Calculated properties

Calculations on L12 ScPd<sub>3</sub> with SevenNet-0 (machine-learned potential) yield an isotropic aggregate V<sub>P</sub> of 4.579 km/s, a transverse sound velocity v<sub>t</sub> of the polycrystalline aggregate of 2.067 km/s and a Debye temperature derived from elastic moduli of 274.4 K. Calculations on MoRu<sub>2</sub>Al (Fm-3m) with DFT (LDA) yield a bulk modulus of 279 GPa. Calculations on MgAs<sub>2</sub>O<sub>6</sub> (P4<sub>2</sub>/mnm) with DFT (PBEsol) yield a volume of 10 Å^3/atom. With DFT (PBEsol), we obtain for Ru<sub>4</sub>GeSi<sub>3</sub> (R3) (+2% biaxial strain in the (0001) plane) a volume of 14 Å^3/atom.